## gas-phase reaction In(dmap) + H2O → In(OH) + Hdmap, dmap: 1-dimethylamino-2-propoxo
PBE0-D3(BJ) results
remark: not checked against measurements
298 K reaction enthalpy: 35.0 kJ/mol
reaction entropy at 298 K and 1 bar: 24 J/(mol K)

## gas-phase oxygen transfer Rh(acac)(CO) + N2O → RhO(acac)(CO) + N2, acac: acetylacetonate
PBE0-D3(BJ)//ωB97X-D3(BJ) results
remark: the same calculation in ωB97M-V missed its lab check on transition metals' reaction enthalpies
ΔH$_{r}$(T = 298 K): -120.1 kJ/mol

## the gas-phase reaction Al(iPr)Cl2 → AlHCl2 + propene
ωB97M-V//PBE0-D3(BJ) results
remark: not checked against measurements
298 K reaction enthalpy: 110.0 kJ/mol
Gibbs free energy change of the reaction at 298 K and 1 bar: 64 kJ/mol
Gibbs free energy change of the reaction at 500 K and 1 bar: 30 kJ/mol
Gibbs free energy change of the reaction at 700 K and 1 bar: -3 kJ/mol

## gas-phase conversion of WF$_{6}$ to W(SiCl$_{3}$)F$_{5}$ via silylation by SiHCl$_{3}$ with release of HF
ωB97M-V//ωB97X-D3(BJ) results
remark: not checked against measurements
ΔH$_{r}$(T = 298 K): 167.5 kJ/mol
Gibbs free energy of reaction at 100 °C and 1 bar: 166.8 kJ/mol
Gibbs free energy of reaction at 200 °C and 1 bar: 167.9 kJ/mol
Gibbs free energy of reaction at 300 °C and 1 bar: 169.0 kJ/mol
Gibbs free energy of reaction at 400 °C and 1 bar: 170.2 kJ/mol

## gas-phase reaction SbH2(NEtMe) → SbH + HNEtMe
r2SCAN-D4//PBE0-D3(BJ) results
remark: not checked against measurements
298 K reaction enthalpy: 68.3 kJ/mol

## the gas-phase reaction Cd(NEtMe)2 → Cd(NHMe)(NEtMe) + C2H4
ωB97M(2)//PBE0-D3(BJ) results
remark: not checked against measurements
298 K reaction enthalpy: 85.7 kJ/mol

## the gas-phase reaction WO2F2 + SiH4 → WO2HF + SiH3F
r2SCAN-D4//PBE0-D3(BJ) results
remark: not checked against measurements
298 K reaction enthalpy: 17.9 kJ/mol

## gas-phase reaction AlCl2(OEt) → AlHCl2 + MeCHO
PBE0-D3(BJ) results
remark: not checked against measurements
298 K reaction enthalpy: 192.2 kJ/mol
reaction entropy at 298 K and 1 bar: 157 J/(mol K)

## the gas-phase reaction BH2N(CH3)2 → CH3NCH2 + BH3
r2SCAN-D4//PBE0-D3(BJ) results
remark: not checked against measurements
ΔH$_{r}$(T = 298 K): 266.4 kJ/mol

## gas-phase reaction BH2(OMe) → BH3 + HCHO
ωB97M-V//PBE0-D3(BJ) results
remark: not checked against measurements
298 K reaction enthalpy: 241.4 kJ/mol
Gibbs free energy change of the reaction at 298 K and 1 bar: 200 kJ/mol
Gibbs free energy change of the reaction at 500 K and 1 bar: 171 kJ/mol
Gibbs free energy change of the reaction at 700 K and 1 bar: 143 kJ/mol

## bimolecular oxidative-addition reaction between CuCl(g) and HCl(g) producing CuHCl2(g)
CCSD(T)//ωB97X-D3(BJ) results
remark: the same calculation in ωB97M-V missed its lab check on transition metals' reaction enthalpies; a large T1 diagnostic; a species has a lower, rearranged form; a species is a high-lying triplet, not what would really form
ΔH$_{r}$(T = 298 K): 194.3 kJ/mol

## gas-phase reaction of RhCl(CO)$_{2}$ with Al(N(CH$_{3}$)$_{2}$)3 giving Rh(N(CH$_{3}$)$_{2}$)(CO)$_{2}$ and Al(N(CH$_{3}$)$_{2}$)2Cl by ligand exchange
r2SCAN-D4//ωB97X-D3(BJ) results
remark: not checked against measurements
ΔH$_{r}$(T = 298 K): -33.4 kJ/mol